First-principles data

At the RPBE level, Sc occupying Al sites at the coincidence-lattice interface of Al3Sc(111) against Ti-terminated TiN(111) (TiN strained -3.4% and -3.4% to fit a 1:4 surface-cell match at 0°, antisite density one per 0.87 nm²) (remark: not checked against measurements; an idealized interface, with no sites tried inside the TiN) shows a segregation energy from a substitutional site in bulk Al3Sc (negative if bound) (most stable site) of -0.06 eV.

According to r²SCAN+rVV10, polar o-phase HfO2 with Si replacing 6.25% of the cations plane by plane, in adjacent cation planes normal to its b axis (tetragonal-phase-mediated homogeneous ferroelectric switching, Hf30Si2O64 supercell, zero external stress) (remark: this method missed its lab check; the path passes a structure below both polar states; real films switch at far lower fields) has an intrinsic coercive field from the path's steepest slope (forward) of 8.5 MV/cm and an intrinsic coercive field from the path's steepest slope (backward) of 8.0 MV/cm.